Computed values

binary-encounter-Bethe (BEB) theory on Hartree-Fock orbitals with an ωB97M-V threshold predicts that gaseous InMe2(AsH3) (name: (arsine)dimethylindium) (remark: not checked against measurements) has a total electron-impact ionization cross section at 50 eV of 15.4 Å², a total electron-impact ionization cross section at 70 eV of 15.9 Å², a total electron-impact ionization cross section at 100 eV of 15.1 Å², a total electron-impact ionization cross section at 200 eV of 11.7 Å², a total electron-impact ionization cross section at 500 eV of 6.83 Å² and a total electron-impact ionization cross section at 1000 eV of 4.15 Å².

binary-encounter-Bethe (BEB) theory on Hartree-Fock orbitals with an ωB97M-V threshold predicts that gaseous Pt(MeCp)Me2 (name: dimethyl(methylcyclopentadienyl)platinum) (remark: not checked against measurements; Hartree-Fock's electronic state may differ from DFT's) has a total electron-impact ionization cross section at 50 eV of 23.6 Å², a total electron-impact ionization cross section at 70 eV of 25.0 Å², a total electron-impact ionization cross section at 100 eV of 24.4 Å², a total electron-impact ionization cross section at 200 eV of 19.5 Å², a total electron-impact ionization cross section at 500 eV of 11.5 Å² and a total electron-impact ionization cross section at 1000 eV of 6.99 Å².

binary-encounter-Bethe (BEB) theory on Hartree-Fock orbitals with an ωB97M-V threshold predicts that gaseous W(CO)5(OH2) (name: aquapentacarbonyltungsten) (remark: not checked against measurements; its ionization threshold is unsure; Hartree-Fock's electronic state may differ from DFT's) has a total electron-impact ionization cross section at 50 eV of 18.9 Å², a total electron-impact ionization cross section at 70 eV of 20.8 Å², a total electron-impact ionization cross section at 100 eV of 21.0 Å², a total electron-impact ionization cross section at 200 eV of 17.6 Å², a total electron-impact ionization cross section at 500 eV of 10.9 Å² and a total electron-impact ionization cross section at 1000 eV of 6.74 Å².

binary-encounter-Bethe (BEB) theory on Hartree-Fock orbitals with an ωB97M-V threshold gives gaseous HfCpMe2 (name: (cyclopentadienyl)dimethylhafnium) (remark: not checked against measurements; Hartree-Fock's electronic state may differ from DFT's) a total electron-impact ionization cross section at 50 eV of 21.0 Å², a total electron-impact ionization cross section at 70 eV of 21.9 Å², a total electron-impact ionization cross section at 100 eV of 21.0 Å², a total electron-impact ionization cross section at 200 eV of 16.4 Å², a total electron-impact ionization cross section at 500 eV of 9.53 Å² and a total electron-impact ionization cross section at 1000 eV of 5.75 Å².

binary-encounter-Bethe (BEB) theory on Hartree-Fock orbitals with an ωB97M-V threshold predicts that gaseous AlH(PH3) (name: hydrido(phosphine)aluminium) (remark: not checked against measurements) has a total electron-impact ionization cross section at 50 eV of 9.77 Å², a total electron-impact ionization cross section at 70 eV of 9.39 Å², a total electron-impact ionization cross section at 100 eV of 8.43 Å², a total electron-impact ionization cross section at 200 eV of 5.98 Å², a total electron-impact ionization cross section at 500 eV of 3.22 Å² and a total electron-impact ionization cross section at 1000 eV of 1.89 Å².

binary-encounter-Bethe (BEB) theory on Hartree-Fock orbitals with an ωB97M-V threshold predicts that gaseous GeMe3(NEt2) (name: (diethylamino)trimethylgermane) (remark: not checked against measurements) has a total electron-impact ionization cross section at 50 eV of 23.8 Å², a total electron-impact ionization cross section at 70 eV of 25.2 Å², a total electron-impact ionization cross section at 100 eV of 24.4 Å², a total electron-impact ionization cross section at 200 eV of 19.2 Å², a total electron-impact ionization cross section at 500 eV of 11.2 Å² and a total electron-impact ionization cross section at 1000 eV of 6.73 Å².

binary-encounter-Bethe (BEB) theory on Hartree-Fock orbitals with an ωB97M-V threshold gives gaseous ZrHF (name: fluorohydridozirconium) (remark: not checked against measurements; Hartree-Fock's electronic state may differ from DFT's) a total electron-impact ionization cross section at 50 eV of 6.30 Å², a total electron-impact ionization cross section at 70 eV of 6.48 Å², a total electron-impact ionization cross section at 100 eV of 6.25 Å², a total electron-impact ionization cross section at 200 eV of 5.00 Å², a total electron-impact ionization cross section at 500 eV of 3.00 Å² and a total electron-impact ionization cross section at 1000 eV of 1.84 Å².

binary-encounter-Bethe (BEB) theory on Hartree-Fock orbitals with an ωB97M-V threshold predicts that gaseous TiCp(NMe2) (name: (cyclopentadienyl)(dimethylamido)titanium) (remark: not checked against measurements; Hartree-Fock's electronic state may differ from DFT's) has a total electron-impact ionization cross section at 50 eV of 21.6 Å², a total electron-impact ionization cross section at 70 eV of 22.8 Å², a total electron-impact ionization cross section at 100 eV of 22.2 Å², a total electron-impact ionization cross section at 200 eV of 17.7 Å², a total electron-impact ionization cross section at 500 eV of 10.5 Å² and a total electron-impact ionization cross section at 1000 eV of 6.35 Å².

binary-encounter-Bethe (BEB) theory on Hartree-Fock orbitals with an ωB97M-V threshold gives gaseous Rh(EtCp)2 (name: bis(ethylcyclopentadienyl)rhodium) (remark: not checked against measurements; Hartree-Fock's electronic state may differ from DFT's) a total electron-impact ionization cross section at 50 eV of 35.6 Å², a total electron-impact ionization cross section at 70 eV of 37.7 Å², a total electron-impact ionization cross section at 100 eV of 36.8 Å², a total electron-impact ionization cross section at 200 eV of 29.3 Å², a total electron-impact ionization cross section at 500 eV of 17.3 Å² and a total electron-impact ionization cross section at 1000 eV of 10.5 Å².

binary-encounter-Bethe (BEB) theory on Hartree-Fock orbitals with an ωB97M-V threshold gives gaseous AlMe2 (name: dimethylaluminium) (remark: not checked against measurements) a total electron-impact ionization cross section at 50 eV of 9.64 Å², a total electron-impact ionization cross section at 70 eV of 9.76 Å², a total electron-impact ionization cross section at 100 eV of 9.14 Å², a total electron-impact ionization cross section at 200 eV of 6.88 Å², a total electron-impact ionization cross section at 500 eV of 3.87 Å² and a total electron-impact ionization cross section at 1000 eV of 2.31 Å².

binary-encounter-Bethe (BEB) theory on Hartree-Fock orbitals with an ωB97M-V threshold predicts that gaseous Si(OEt) (name: ethoxosilicon) (remark: not checked against measurements) has a total electron-impact ionization cross section at 50 eV of 10.0 Å², a total electron-impact ionization cross section at 70 eV of 10.4 Å², a total electron-impact ionization cross section at 100 eV of 10.0 Å², a total electron-impact ionization cross section at 200 eV of 7.82 Å², a total electron-impact ionization cross section at 500 eV of 4.55 Å² and a total electron-impact ionization cross section at 1000 eV of 2.75 Å².

binary-encounter-Bethe (BEB) theory on Hartree-Fock orbitals with an ωB97M-V threshold gives gaseous P(vinyl)2 (name: divinylphosphorus) (remark: not checked against measurements) a total electron-impact ionization cross section at 50 eV of 12.6 Å², a total electron-impact ionization cross section at 70 eV of 13.0 Å², a total electron-impact ionization cross section at 100 eV of 12.5 Å², a total electron-impact ionization cross section at 200 eV of 9.63 Å², a total electron-impact ionization cross section at 500 eV of 5.53 Å² and a total electron-impact ionization cross section at 1000 eV of 3.33 Å².

binary-encounter-Bethe (BEB) theory on Hartree-Fock orbitals with an ωB97M-V threshold gives gaseous HfHCl (name: chlorohydridohafnium) (remark: not checked against measurements; Hartree-Fock's electronic state may differ from DFT's; spin-contaminated) a total electron-impact ionization cross section at 50 eV of 8.86 Å², a total electron-impact ionization cross section at 70 eV of 8.88 Å², a total electron-impact ionization cross section at 100 eV of 8.29 Å², a total electron-impact ionization cross section at 200 eV of 6.25 Å², a total electron-impact ionization cross section at 500 eV of 3.54 Å² and a total electron-impact ionization cross section at 1000 eV of 2.12 Å².

binary-encounter-Bethe (BEB) theory on Hartree-Fock orbitals with an ωB97M-V threshold predicts that gaseous Mn(allyl) (name: (allyl)manganese) (remark: not checked against measurements; Hartree-Fock's electronic state may differ from DFT's) has a total electron-impact ionization cross section at 50 eV of 11.0 Å², a total electron-impact ionization cross section at 70 eV of 11.3 Å², a total electron-impact ionization cross section at 100 eV of 10.9 Å², a total electron-impact ionization cross section at 200 eV of 8.66 Å², a total electron-impact ionization cross section at 500 eV of 5.18 Å² and a total electron-impact ionization cross section at 1000 eV of 3.18 Å².

binary-encounter-Bethe (BEB) theory on Hartree-Fock orbitals with an ωB97M-V threshold gives gaseous Ru(Me-amd)2(CO)2 (name: dicarbonylbis(N,N'-dimethylacetamidinato)ruthenium) (remark: not checked against measurements; Hartree-Fock's electronic state may differ from DFT's) a total electron-impact ionization cross section at 50 eV of 35.5 Å², a total electron-impact ionization cross section at 70 eV of 38.4 Å², a total electron-impact ionization cross section at 100 eV of 38.1 Å², a total electron-impact ionization cross section at 200 eV of 31.1 Å², a total electron-impact ionization cross section at 500 eV of 18.7 Å² and a total electron-impact ionization cross section at 1000 eV of 11.4 Å².

binary-encounter-Bethe (BEB) theory on Hartree-Fock orbitals with an ωB97M-V threshold gives gaseous InMe2(OH2) (name: aquadimethylindium) (remark: not checked against measurements) a total electron-impact ionization cross section at 50 eV of 12.3 Å², a total electron-impact ionization cross section at 70 eV of 13.0 Å², a total electron-impact ionization cross section at 100 eV of 12.6 Å², a total electron-impact ionization cross section at 200 eV of 10.2 Å², a total electron-impact ionization cross section at 500 eV of 6.13 Å² and a total electron-impact ionization cross section at 1000 eV of 3.77 Å².

binary-encounter-Bethe (BEB) theory on Hartree-Fock orbitals with an ωB97M-V threshold predicts that gaseous Ni(CO)2(thf) (name: dicarbonyl(tetrahydrofuran)nickel) (remark: not checked against measurements; its ionization threshold is unsure; Hartree-Fock's electronic state may differ from DFT's) has a total electron-impact ionization cross section at 50 eV of 16.5 Å², a total electron-impact ionization cross section at 70 eV of 18.6 Å², a total electron-impact ionization cross section at 100 eV of 19.2 Å², a total electron-impact ionization cross section at 200 eV of 16.7 Å², a total electron-impact ionization cross section at 500 eV of 10.7 Å² and a total electron-impact ionization cross section at 1000 eV of 6.77 Å².

binary-encounter-Bethe (BEB) theory on Hartree-Fock orbitals with an ωB97M-V threshold gives gaseous B(SiH3)2 (name: bis(silyl)boron) (remark: not checked against measurements) a total electron-impact ionization cross section at 50 eV of 11.0 Å², a total electron-impact ionization cross section at 70 eV of 11.0 Å², a total electron-impact ionization cross section at 100 eV of 10.2 Å², a total electron-impact ionization cross section at 200 eV of 7.47 Å², a total electron-impact ionization cross section at 500 eV of 4.12 Å² and a total electron-impact ionization cross section at 1000 eV of 2.44 Å².

binary-encounter-Bethe (BEB) theory on Hartree-Fock orbitals with an ωB97M-V threshold gives gaseous Ni(CO)(CNMe) (name: carbonyl(methyl isocyanide)nickel) (remark: not checked against measurements; its ionization threshold is unsure; Hartree-Fock's electronic state may differ from DFT's) a total electron-impact ionization cross section at 50 eV of 10.7 Å², a total electron-impact ionization cross section at 70 eV of 12.0 Å², a total electron-impact ionization cross section at 100 eV of 12.4 Å², a total electron-impact ionization cross section at 200 eV of 10.9 Å², a total electron-impact ionization cross section at 500 eV of 7.17 Å² and a total electron-impact ionization cross section at 1000 eV of 4.58 Å².

binary-encounter-Bethe (BEB) theory on Hartree-Fock orbitals with an ωB97M-V threshold gives gaseous ScH2 (name: scandium dihydride) (remark: not checked against measurements; Hartree-Fock's electronic state may differ from DFT's) a total electron-impact ionization cross section at 50 eV of 5.74 Å², a total electron-impact ionization cross section at 70 eV of 5.63 Å², a total electron-impact ionization cross section at 100 eV of 5.20 Å², a total electron-impact ionization cross section at 200 eV of 3.89 Å², a total electron-impact ionization cross section at 500 eV of 2.20 Å² and a total electron-impact ionization cross section at 1000 eV of 1.32 Å².

binary-encounter-Bethe (BEB) theory on Hartree-Fock orbitals with an ωB97M-V threshold gives gaseous Hf(NMe2)3(OiPr) (name: tris(dimethylamido)(isopropoxo)hafnium) (remark: not checked against measurements; Hartree-Fock's electronic state may differ from DFT's) a total electron-impact ionization cross section at 50 eV of 33.9 Å², a total electron-impact ionization cross section at 70 eV of 36.4 Å², a total electron-impact ionization cross section at 100 eV of 35.8 Å², a total electron-impact ionization cross section at 200 eV of 28.8 Å², a total electron-impact ionization cross section at 500 eV of 17.0 Å² and a total electron-impact ionization cross section at 1000 eV of 10.3 Å².

binary-encounter-Bethe (BEB) theory on Hartree-Fock orbitals with an ωB97M-V threshold predicts that gaseous Nb(OMe) (name: methoxoniobium) (remark: not checked against measurements; Hartree-Fock's electronic state may differ from DFT's) has a total electron-impact ionization cross section at 50 eV of 10.1 Å², a total electron-impact ionization cross section at 70 eV of 10.4 Å², a total electron-impact ionization cross section at 100 eV of 9.96 Å², a total electron-impact ionization cross section at 200 eV of 7.87 Å², a total electron-impact ionization cross section at 500 eV of 4.64 Å² and a total electron-impact ionization cross section at 1000 eV of 2.82 Å².

binary-encounter-Bethe (BEB) theory on Hartree-Fock orbitals with an ωB97M-V threshold predicts that gaseous HfF2(NH2) (name: amidodifluorohafnium) (remark: not checked against measurements; Hartree-Fock's electronic state may differ from DFT's) has a total electron-impact ionization cross section at 50 eV of 7.28 Å², a total electron-impact ionization cross section at 70 eV of 8.06 Å², a total electron-impact ionization cross section at 100 eV of 8.22 Å², a total electron-impact ionization cross section at 200 eV of 7.06 Å², a total electron-impact ionization cross section at 500 eV of 4.45 Å² and a total electron-impact ionization cross section at 1000 eV of 2.78 Å².

binary-encounter-Bethe (BEB) theory on Hartree-Fock orbitals with an ωB97M-V threshold predicts that gaseous Zr(OiPr)2 (name: diisopropoxozirconium) (remark: not checked against measurements; Hartree-Fock's electronic state may differ from DFT's; a ground state's spin is unsure; spin-contaminated) has a total electron-impact ionization cross section at 50 eV of 22.7 Å², a total electron-impact ionization cross section at 70 eV of 24.0 Å², a total electron-impact ionization cross section at 100 eV of 23.4 Å², a total electron-impact ionization cross section at 200 eV of 18.7 Å², a total electron-impact ionization cross section at 500 eV of 11.0 Å² and a total electron-impact ionization cross section at 1000 eV of 6.72 Å².

binary-encounter-Bethe (BEB) theory on Hartree-Fock orbitals with an ωB97M-V threshold gives gaseous ZrBr3 (name: zirconium tribromide) (remark: not checked against measurements; Hartree-Fock's electronic state may differ from DFT's) a total electron-impact ionization cross section at 50 eV of 15.3 Å², a total electron-impact ionization cross section at 70 eV of 15.6 Å², a total electron-impact ionization cross section at 100 eV of 14.7 Å², a total electron-impact ionization cross section at 200 eV of 11.1 Å², a total electron-impact ionization cross section at 500 eV of 6.26 Å² and a total electron-impact ionization cross section at 1000 eV of 3.74 Å².

binary-encounter-Bethe (BEB) theory on Hartree-Fock orbitals with an ωB97M-V threshold predicts that gaseous Pt(MeCp) (name: (methylcyclopentadienyl)platinum) (remark: not checked against measurements; Hartree-Fock's electronic state may differ from DFT's) has a total electron-impact ionization cross section at 50 eV of 20.0 Å², a total electron-impact ionization cross section at 70 eV of 20.9 Å², a total electron-impact ionization cross section at 100 eV of 20.3 Å², a total electron-impact ionization cross section at 200 eV of 16.2 Å², a total electron-impact ionization cross section at 500 eV of 9.51 Å² and a total electron-impact ionization cross section at 1000 eV of 5.78 Å².

binary-encounter-Bethe (BEB) theory on Hartree-Fock orbitals with an ωB97M-V threshold gives gaseous BHEt (name: ethylhydridoboron) (remark: not checked against measurements) a total electron-impact ionization cross section at 50 eV of 7.77 Å², a total electron-impact ionization cross section at 70 eV of 8.12 Å², a total electron-impact ionization cross section at 100 eV of 7.80 Å², a total electron-impact ionization cross section at 200 eV of 6.05 Å², a total electron-impact ionization cross section at 500 eV of 3.49 Å² and a total electron-impact ionization cross section at 1000 eV of 2.10 Å².

binary-encounter-Bethe (BEB) theory on Hartree-Fock orbitals with an ωB97M-V threshold predicts that gaseous ReMe4 (name: tetramethylrhenium) (remark: not checked against measurements; Hartree-Fock's electronic state may differ from DFT's) has a total electron-impact ionization cross section at 50 eV of 17.4 Å², a total electron-impact ionization cross section at 70 eV of 18.2 Å², a total electron-impact ionization cross section at 100 eV of 17.6 Å², a total electron-impact ionization cross section at 200 eV of 13.8 Å², a total electron-impact ionization cross section at 500 eV of 8.05 Å² and a total electron-impact ionization cross section at 1000 eV of 4.86 Å².

binary-encounter-Bethe (BEB) theory on Hartree-Fock orbitals with an ωB97M-V threshold predicts that gaseous Co(PF3)2 (name: bis(trifluorophosphine)cobalt) (remark: not checked against measurements; its ionization threshold is unsure; Hartree-Fock's electronic state may differ from DFT's) has a total electron-impact ionization cross section at 50 eV of 10.1 Å², a total electron-impact ionization cross section at 70 eV of 12.0 Å², a total electron-impact ionization cross section at 100 eV of 12.9 Å², a total electron-impact ionization cross section at 200 eV of 11.9 Å², a total electron-impact ionization cross section at 500 eV of 8.06 Å² and a total electron-impact ionization cross section at 1000 eV of 5.19 Å².

binary-encounter-Bethe (BEB) theory on Hartree-Fock orbitals with an ωB97M-V threshold gives gaseous MgS (name: magnesium monosulfide) (remark: not checked against measurements) a total electron-impact ionization cross section at 50 eV of 10.2 Å², a total electron-impact ionization cross section at 70 eV of 9.50 Å², a total electron-impact ionization cross section at 100 eV of 8.32 Å², a total electron-impact ionization cross section at 200 eV of 5.72 Å², a total electron-impact ionization cross section at 500 eV of 3.02 Å² and a total electron-impact ionization cross section at 1000 eV of 1.75 Å².

binary-encounter-Bethe (BEB) theory on Hartree-Fock orbitals with an ωB97M-V threshold gives gaseous Nb(NtBu)Br2 (name: dibromo(tert-butylimido)niobium) (remark: not checked against measurements; Hartree-Fock's electronic state may differ from DFT's) a total electron-impact ionization cross section at 50 eV of 23.2 Å², a total electron-impact ionization cross section at 70 eV of 24.3 Å², a total electron-impact ionization cross section at 100 eV of 23.4 Å², a total electron-impact ionization cross section at 200 eV of 18.2 Å², a total electron-impact ionization cross section at 500 eV of 10.6 Å² and a total electron-impact ionization cross section at 1000 eV of 6.37 Å².

binary-encounter-Bethe (BEB) theory on Hartree-Fock orbitals with an ωB97M-V threshold gives gaseous GeH2(NMe2) (name: (dimethylamido)dihydridogermanium) (remark: not checked against measurements) a total electron-impact ionization cross section at 50 eV of 11.5 Å², a total electron-impact ionization cross section at 70 eV of 12.0 Å², a total electron-impact ionization cross section at 100 eV of 11.5 Å², a total electron-impact ionization cross section at 200 eV of 8.92 Å², a total electron-impact ionization cross section at 500 eV of 5.13 Å² and a total electron-impact ionization cross section at 1000 eV of 3.08 Å².